Compound  Space group  Case  Functional  Remark  Surface energy per unit area [J/m2]
cubic Ba2SrUO6  Fm-3m  (111) facet  DFT (r2SCAN)  perhaps lowered by a distortion  0.75
orthorhombic YNi4Si  Cmmm  (110) facet, ISPIN = 1  DFT (r2SCAN)  -  1.97
Gd8AgGa7O24  P21/m  (10-1) surface  DFT (r2SCAN)  -  1.35
rhombohedral Ra9Pd6O2  R-3  (0001) facet  DFT (r2SCAN)  -  0.40
trigonal Zr3C2  P-3m1  (0001) facet  r2SCAN+rVV10  -  1.52
K2HgTe  Fm-3m  (110) surface  r2SCAN+rVV10  -  0.34
tetragonal BaMgSb  P4/nmm  (111) facet  DFT (r2SCAN)  -  0.33
orthorhombic CaY3ZnInSe8  Pmn21  (111) facet  r2SCAN+rVV10  -  0.64